DFT results

According to transition-state theory on rev-vdW-DF2//r2SCAN+rVV10, the reaction Ru(tmm)(CO)3 → Ru(tmm)(CO)2* + CO (Ru(tmm)(CO)3 = tricarbonyl(trimethylenemethane)ruthenium) at a full inhibitor layer of (3-aminopropyl)triethoxysilane (bound by APTES + H* → SiC7H18NO2* + C2H6O; 1.4 per nm²), less one molecule per cell, on amorphous SiO2 with 4.1 OH per nm² (1.45 nm² cell, gas at 10 Pa) (remark: not checked against measurements; one patch of a glass that a learned potential made; the slab has a lower form; with estimated vibrations) has a log10(r_net / s⁻¹) per site at 150 °C, competing reactions neglected of -14.8, a log10(r_net / s⁻¹) per site at 250 °C, competing reactions neglected of -12.3 and a log10(r_net / s⁻¹) per site at 350 °C, competing reactions neglected of -10.6.